Within DD-PBE0 on HSE06 geometries, Al on Si's site in beta-Si3N4 (P63/m) (charge 0, spin 1/2, about Cs symmetry, nucleus: Si with 4 N at 1.73 to 1.74 Å, 4.25 Å from the atom with the most spin, mean of 2 alike) (remark: the isotropic part lacks core polarization) is found to have an A_iso(²⁹Si) of 1.40 MHz and a ²⁹Si anisotropic HFCC A_aniso (A∥ = A_iso + 2A_aniso) of -0.16 MHz.
Within DD-PBE0 on HSE06 geometries, a Mg(Si) center in 4H-silicon carbide (P6_3mc, no. 186) (4H polytype, charge +1, spin 3/2, on the quasi-cubic site of Si, about C3v symmetry, nucleus: Si with 4 C at 1.88 to 1.89 Å, 2.93 Å from the atom with the most spin) (remark: the isotropic part lacks core polarization) is found to have an A_iso(²⁹Si) of -2.35 MHz and a ²⁹Si anisotropic HFCC A_aniso (A∥ = A_iso + 2A_aniso) of -0.17 MHz.
The (Sb(Si) + Si(i)) complex in c-silicon (charge 0, spin 1/2, about Cs symmetry, nucleus: Si with 4 Si at 2.29 to 2.44 Å, part of the defect, 3.05 Å from the atom with the most spin) was studied in r2SCAN on HSE06 geometries (remark: the isotropic part lacks core polarization), where its A_iso(²⁹Si) equals -16.5 MHz and its ²⁹Si anisotropic HFCC A_aniso (A∥ = A_iso + 2A_aniso) equals -8.44 MHz.
Within r2SCAN on HSE06 geometries, a N(O) center in zircon-type hafnium silicate (charge +3, spin 1, about C1 symmetry, nucleus: Si with 4 O at 1.58 to 1.77 Å, 2.4 Å from the atom with the most spin) (remark: this charge is never the stable one; a lower, rearranged state exists; the isotropic part lacks core polarization) is found to have an A_iso(²⁹Si) of -22.4 MHz and a ²⁹Si anisotropic HFCC A_aniso (A∥ = A_iso + 2A_aniso) of -2.34 MHz.
The (B(Si) + Cu(i)) complex in alpha-quartz silica (P3_221, no. 154) (charge +1, spin 1/2, about C1 symmetry, nucleus: Si with 4 O at 1.58 to 1.65 Å, 2.78 Å from the atom with the most spin) was studied in PBEsol on HSE06 geometries (remark: the isotropic part lacks core polarization), where its A_iso(²⁹Si) equals 4.84 MHz and its ²⁹Si anisotropic HFCC A_aniso (A∥ = A_iso + 2A_aniso) equals 0.67 MHz.
Within HSE06, the (B(Ge) + v(Si)) complex in zinc-blende SiGe (F-43m, no. 216) (an ordered alloy, charge 0, spin 1/2, about Cs symmetry, nucleus: Si with 4 Ge at 2.39 to 2.43 Å, 5.95 Å from the atom with the most spin, mean of 2 alike) (remark: the isotropic part lacks core polarization) is found to have an A_iso(²⁹Si) of -19.7 MHz and a ²⁹Si anisotropic HFCC A_aniso (A∥ = A_iso + 2A_aniso) of -4.01 MHz.
A N(O) center in disilicon dinitride oxide (Cmc2_1, no. 36) (charge 0, spin 1/2, about Cs symmetry, nucleus: Si with 1 O at 1.62 Å and 3 N at 1.72 Å, 4.17 Å from the atom with the most spin, mean of 2 alike) was studied in DD-PBE0 on HSE06 geometries (remark: the isotropic part lacks core polarization), where its A_iso(²⁹Si) equals -4.29 MHz and its ²⁹Si anisotropic HFCC A_aniso (A∥ = A_iso + 2A_aniso) equals -0.62 MHz.
N on O's site next to Si on Hf's site in monoclinic HfO2 (P21/c) (charge 0, spin 1/2, on the O site with 4 Hf at a mean 2.20 Å, about C1 symmetry, nucleus: Si with 3 O at 1.65 to 1.71 Å and 1 N at 1.77 Å, part of the defect, 1.77 Å from the atom with the most spin) was studied in PBEsol on HSE06 geometries (remark: this charge is never the stable one; the isotropic part lacks core polarization), where its A_iso(²⁹Si) equals 34.6 MHz and its ²⁹Si anisotropic HFCC A_aniso (A∥ = A_iso + 2A_aniso) equals 1.00 MHz.